DFT results

HfTiO4 (I-4m2) / DFT (PBEsol) (remark: doubtful: the cell and its end members may not have kept one structure) / energy of mixing from TiO2 and HfO2 in the I41/amd structure: 25.35 meV/atom
A-type Sc₂O₃(0001), t_film = 22.2 Å / DFT (PBE) (remark: doubtful: it includes the strain energy of another functional's geometry) / surface energy: 0.31 J/m²
LiBiO₃ (R-3c) / r2SCAN meta-GGA / theoretical band gap: 0.92 eV [experiment: LiBiO3 (Pccn): optical gap = 1.8 eV (diffuse reflectance)]
Pd₂Ni₂SiGe₃ (Pm), Mn replacing Ni (Mn_{Ni}) (next to 4 Ge, 4 Pd and 2 Si), (001) biaxial strain ε∥ = +3% (ordered-cell indexing), 12.5% Mn / DFT (PBE) / density of states within about 0.4 eV of the Fermi level: 0.341 states/eV per atom / spin polarisation near the Fermi level: -9.97 % / net spin moment of the cell: 1.743 μB / largest spin moment on one atom: 2.005 μB
Mg₂Zn₂S₃Se(11-20) (P3m1), t_film = 9.9 Å / DFT-LDA / theoretical smallest direct gap: 2.304 eV
ZrTi₅O₆ (P-6) / MACE-MPA-0 (machine-learned potential) / bulk modulus: 179 GPa
AlScO3 (P3m1), sheet, 1 layer / PBE+D3(BJ) (remark: doubtful) / ionization potential: 8.75 eV
NbWS₄ (P-6m2), neutral S vacancy defect (Vac_{S}) (next to 3 W), 24-atom supercell, elemental reference states / PBE+D3(BJ) / defect formation energy: 3.78 eV
LiNbO3-type LiTaO₃(11-20), t_film = 10.3 Å / DFT (PBEsol) / ionization potential: 6.79 eV
TaNb₂BiO₁₀ (Amm2), neutral O vacancy defect (Vac_{O}) (site 2 of 6), simulation box of 28 atoms / DFT (PBE) / mean outward shift of the defect site's first shell of neighbours: 0.083 Å / largest shift of a host atom: 0.657 Å
M'-YTaO₄ (P2/c), N replacing O (N_{O}) (3-fold site), 12.5% N doping / AM05 / net spin moment of the cell: 1 μB / largest spin moment on one atom: 0.544 μB
SiS₂O₆ (P2₁/c) / r2SCAN meta-GGA / mean electron mass: 1.98 electron masses
PbSrSn₂O₆ (P4/mmm) / DFT (PBEsol) / lattice constant a: 4.070 Å / lattice constant c: 8.139 Å / density: 7.738 g/cm³ / mean distance to the nearest neighbour: 2.200 Å / mean distance from Pb to its 12 nearest neighbours: 2.895 Å
Ba2HfZrO6 (P4/mmm) / HSE06 hybrid DFT / theoretical widest gap near the Fermi level: 4.829 eV / theoretical gap between filled and empty levels: 4.829 eV
W₃Al₂MoN₆ (Cm) / DFT (PBE) / theoretical band gap: 0.00 eV
face-centered cubic Co, substitutional Sn (Sn_{Co}), 1 out of 27 / r2SCAN meta-GGA (remark: doubtful) / substitution energy: 1.20 eV
TaMoSe₃Te (P3m1) / MS2 (remark: doubtful: it includes the strain energy of another functional's geometry) / energy of formation: -0.59 eV per atom
NaMnAs (P4/nmm), neutral Na vacancy defect (Vac_{Na}), 24-atom supercell, elemental reference states / DFT (PBEsol) / defect formation energy: 1.10 eV
GaSbSeTe₂ (Imm2) / DFT (PBE) (remark: doubtful) / density of states within about 0.4 eV of the Fermi level: 0.367 states/eV per atom
ZnCo₂S₄ (I4₁/amd), Mn replacing Co (Mn_{Co}), 1 out of 8 / DFT (PBE) / net spin moment of the cell: 2 μB / largest spin moment on one atom: 2.054 μB
L10 PdAu(110), t_film = 8.0 Å / r2SCAN meta-GGA (remark: doubtful) / density of states within about 0.2 eV of the Fermi level: 0.869 states/eV per atom
Cd₂ZnS₂Se(11-20) (P3m1), t_film = 8.3 Å / DFT (PBE) / electron affinity: 4.22 eV
NbMoS₂Se₂ (P-6m2), P replacing S (P_{S}), 1 out of 8 / DFT-LDA (remark: doubtful) / density of states within about 0.4 eV of the Fermi level: 0.413 states/eV per atom
ordered Mg₀.₅Zn₀.₅O, film, in (11-20) orientation,, thickness ≈ 8 Å, indexed as {110} in the underlying cubic cell, Ni substituted for the outermost Mg / DFT (PBEsol) / mean distance to the nearest neighbour: 2.015 Å / height between the outermost atoms: 5.869 Å / distance from a replaced site to the nearest atom of the rest of the film: 1.976 Å